First-principles data

* Ti3SiC2 MAX phase: B3LYP lattice parameter a 3.085 Å, c-axis lattice parameter 17.697 Å; vs measured: a = 3.066, c = 17.63 Å (powder X-ray diffraction)